Fe3Ir5 in Cmmm; DFT (r2SCAN); density of states at the Fermi level with spin-orbit coupling 0.83 per eV per atom; spin-orbit-corrected cohesive energy E$_{coh}$ 5.84 eV atom⁻¹
Ag$_{2}$Au$_{8}$Si in #44; DFT (r2SCAN); density of states at the Fermi level with spin-orbit coupling 0.21 per eV per atom
HfInRu$_{2}$ in #123; DFT (r2SCAN); density of states at the Fermi level with spin-orbit coupling 0.58 per eV per atom
Bi$_{2}$Ca$_{6}$PS in #14; r2SCAN+rVV10; density of states at the Fermi level with spin-orbit coupling 0.27 per eV per atom
Ca$_{2}$Pt$_{3}$RhSi$_{4}$ in #115; DFT (r2SCAN); density of states at the Fermi level with spin-orbit coupling 0.32 per eV per atom; spin-orbit-corrected cohesive energy E$_{coh}$ 5.37 eV atom⁻¹
Sc4SiCSb in Cmcm; DFT (r2SCAN); density of states at the Fermi level with spin-orbit coupling 0.69 per eV per atom
NiPuRbSe$_{3}$ in #11; r2SCAN+rVV10; density of states at the Fermi level with spin-orbit coupling 0.63 per eV per atom
Tb2Au2Sn in P4/mbm; DFT (r2SCAN); density of states at the Fermi level with spin-orbit coupling 0.38 per eV per atom
Ba$_{3}$Bi$_{6}$In$_{2}$Sn in #164; r2SCAN+rVV10; density of states at the Fermi level with spin-orbit coupling 0.50 per eV per atom
CHf$_{6}$Sn in #148; DFT (r2SCAN); density of states at the Fermi level with spin-orbit coupling 0.61 per eV per atom
Mn3Rh12Ir in P4/mmm; DFT (r2SCAN); density of states at the Fermi level with spin-orbit coupling 1.02 per eV per atom; spin-orbit-corrected cohesive energy E$_{coh}$ 5.12 eV atom⁻¹
GaPt$_{9}$Zn$_{2}$ in #123; DFT (r2SCAN); density of states at the Fermi level with spin-orbit coupling 0.84 per eV per atom
Al$_{4}$AuCu$_{15}$ in #123; DFT (r2SCAN); density of states at the Fermi level with spin-orbit coupling 0.32 per eV per atom
Ir$_{2}$LaP in #63; DFT (r2SCAN); density of states at the Fermi level with spin-orbit coupling 0.34 per eV per atom; spin-orbit-corrected cohesive energy E$_{coh}$ 6.05 eV atom⁻¹
Mg$_{8}$PtZn$_{2}$ in #12; DFT (r2SCAN); density of states at the Fermi level with spin-orbit coupling 0.29 per eV per atom; spin-orbit-corrected cohesive energy E$_{coh}$ 2.21 eV atom⁻¹
ScIr5 in Cmmm; DFT (r2SCAN); density of states at the Fermi level with spin-orbit coupling 0.77 per eV per atom; spin-orbit-corrected cohesive energy E$_{coh}$ 6.42 eV atom⁻¹
Sc2Ni3PtGa2 in P3m1; DFT (r2SCAN); density of states at the Fermi level with spin-orbit coupling 0.66 per eV per atom
HfIr$_{3}$Sc$_{2}$ in #123; DFT (r2SCAN); density of states at the Fermi level with spin-orbit coupling 0.32 per eV per atom; spin-orbit-corrected cohesive energy E$_{coh}$ 6.60 eV atom⁻¹
Rh12IrPt3 in P4/mmm; DFT (r2SCAN); density of states at the Fermi level with spin-orbit coupling 1.34 per eV per atom; spin-orbit-corrected cohesive energy E$_{coh}$ 5.34 eV atom⁻¹
CaPdSb in #62; DFT (r2SCAN); density of states at the Fermi level with spin-orbit coupling 0.46 per eV per atom
LaCuAuGe2 in I-4m2; DFT (r2SCAN); density of states at the Fermi level with spin-orbit coupling 0.26 per eV per atom
Ba8RhAu2In in P2/m; DFT (r2SCAN); density of states at the Fermi level with spin-orbit coupling 0.85 per eV per atom
CrOSe$_{2}$U in #12; DFT (r2SCAN); density of states at the Fermi level with spin-orbit coupling 0.67 per eV per atom
AsTeY$_{2}$ in #194; r2SCAN+rVV10; density of states at the Fermi level with spin-orbit coupling 0.44 per eV per atom